Computed values

Calculations on Zn2Sc3In5Sn2O18 (P3) with r2SCAN yield an elastic shear modulus of 75 GPa and an elastic modulus (E) of 198 GPa.
Calculations on cobalt triantimonide (Pnnm) with r2SCAN yield a net magnetic moment μ of 0.00 Bohr magnetons per atom.